Simulation summary

According to r2SCAN, a sheet of Hf2ZrTiN4Br4 (in-plane εxx = εyy = +0.75%) has a strain energy per atom of 1.425 meV per atom and a mean in-plane 2D stress (positive = tensile) of 1.400 N/m.
According to PET-OMAD-S (machine-learned potential), W2MoSi6 (space group No. 12) ((001) in-plane biaxial strain of -4.5%, no out-of-plane cell relaxation) has a strain energy per atom of 102.7 meV per atom and an average in-plane stress (tensile positive) of -30.73 GPa.
According to LDA, In3As2Sb (space group No. 1) ((010) plane strained biaxially by +0.75%) has a strain energy per atom of 1.105 meV per atom and an average in-plane stress (tensile positive) of 0.786 GPa.
According to bond-order (force field), zinc-blende GaAs (space group F-43m) (+1.6% uniaxial strain along [110], other dimensions held) has a strain energy per atom of 2.383 meV per atom and a uniaxial tensile stress (negative in compression) of 2.070 GPa.
At the LDA level, W2MoSi4Ge2 (space group No. 5) ((001) plane strained biaxially by -2.4%) shows a strain energy per atom of 21.89 meV per atom and an average in-plane stress (tensile positive) of -11.23 GPa.
According to PET-OMat-S (machine-learned potential), SrSe (space group No. 225) (shear strain of +3.6% between the [001] and [110] directions) has a strain energy per atom of 2.663 meV per atom and a tangential stress of 0.752 GPa.
At the PET-OMAD-S (machine-learned potential) level, Sb2Pb2O7 (space group Fd-3m) (+2% uniaxial strain along [110]) shows a strain energy per atom of 2.925 meV per atom and a uniaxial tensile stress (negative in compression) of 3.292 GPa.
At the SevenNet-l3i5 (machine-learned potential) level, Ba2SrTi3O9 (space group No. 65) (+2.4% strain applied along the [100] axis) shows a strain energy per atom of 5.628 meV per atom and a uniaxial tensile stress (negative in compression) of 5.815 GPa.